Calculated properties

formula	system	theory	remark	mean bond length of O bound to 3 cations (at the face with the lower vacuum level) [Å]	mean Bader charge of O bound to 3 cations (at the face with the lower vacuum level) [e]	mean bond length of OH bound to 1 cation (at the face with the lower vacuum level) [Å]	mean Bader charge of OH bound to 1 cation (at the face with the lower vacuum level) [e]	mean bond length of OH bound to 2 cations (at the face with the lower vacuum level) [Å]	mean Bader charge of OH bound to 2 cations (at the face with the lower vacuum level) [e]
unsupported 8-cation-layer Hf₀.₅Zr₀.₅O₂ (201) slab cleaved from the antipolar Pbca phase	Miller indices referred to a 10.0 × 5.2 × 5.1 Å cell, alternating Hf and Zr planes, 6 H₂O adsorbed per 75 Å² cell on each surface	r2SCAN+rVV10	not checked against measurements; some molecules are loosely bound and turn easily; sensitive to the arrangement of H	2.10	-1.31	2.06	-0.69	2.18	-0.70